Computed values

Calculations on PdPt₂Si₂ (P4/mbm, #127) with PET-OMat-S (machine-learned potential) yield a VRH shear modulus G of 35.80 GPa, a Young's modulus E in the Hill approximation of 100.9 GPa, a C11 of 235.8 GPa, a C12 of 158.4 GPa, a C13 of 165.3 GPa and a C33 of 216.5 GPa.
Calculations on CSe (Pnma) with r²SCAN+rVV10 yield a CBM effective mass of 1.02 mₑ.
Calculations on Al₆Co₅Mn (Cmmm, #65) with optPBE-vdW yield a theoretical bandgap of 0.00 eV.
With HSE06+D3, we obtain for In₄Te₂SeS (R3m, #160) (+0.75% biaxial strain in the (0001) plane) a theoretical bandgap of 0.87 eV.
With PET-OMat-S (machine-learned potential), we obtain for CaNi3Si2 (P6/mmm) (-1% biaxial strain in the (10-10) plane) a cell volume per atom of 13.9 Å³/atom.
With SevenNet-0 (machine-learned potential), we obtain for Pb₂RhHf₆ (P6̄2m, #189) a cell volume per atom of 21.7 Å³/atom.
With DFT-HSE06, we obtain for Sr₃GeO (Pnma, #62) (-2.4% uniaxial strain along [010]) (remark: doubtful: the k-mesh, or the interpolation on it, may be too coarse) a theoretical E_g^dir of 0.822 eV.
With DFT-HSE06, we obtain for AuPt₃Zr₂Hf₂ (P1, #1) a N(E) within ~0.4 eV of E_F of 0.638 states/eV per atom.